Calculated properties

bare m-ZrO2(001) in a rearranged geometry after 1:2 exchange of oxygen for fluorine at 5.6 O sites/nm², simulation cell with a 1.07 nm² cross-section parallel to the surface / r²SCAN+rVV10 / number of back bonds broken in the simulation cell: 0
C54-type TiSi2(001), clean and reconstructed, after Br adsorption at 5.1 nm⁻², simulation cell with a 1.57 nm² cross-section parallel to the surface / r²SCAN+rVV10 (remark: a rebuilt layer, which a real surface needn't reach) / number of back bonds broken in the simulation cell: 15
fluorinated anatase TiO2(101), with 5.2 terminal F and 5.2 bridging F per nm², after adsorbing 6.9 HF per nm², simulation cell with a 1.16 nm² cross-section parallel to the surface / r²SCAN+rVV10 (remark: a rebuilt layer, which a real surface needn't reach) / number of back bonds broken in the simulation cell: 10
H-terminated Ge(111) (one H per top Ge atom) with 0.8 H per nm² replaced by Cl, simulation cell with a 1.25 nm² cross-section parallel to the surface / r²SCAN+rVV10 / number of back bonds broken in the simulation cell: 0
4H-SiC(000-1) surface with every top-layer C capped by one H, after 6.1 H per nm² are exchanged for Br, simulation cell with a 0.98 nm² cross-section parallel to the surface / r²SCAN+rVV10 (remark: on the hexagonally stacked one of this polytype's two terraces) / number of back bonds broken in the simulation cell: 0
H/NbN(100) with 2.6 H atoms nm⁻² adsorbed on the originally clean surface, simulation cell with a 0.78 nm² cross-section parallel to the surface / r²SCAN+rVV10 / number of back bonds broken in the simulation cell: 0
initially bare α-MoO3(010), after replacing 1.5 O per nm² by S, simulation cell with a 1.29 nm² cross-section parallel to the surface / r²SCAN+rVV10 (remark: the slab may be too thin) / number of back bonds broken in the simulation cell: 0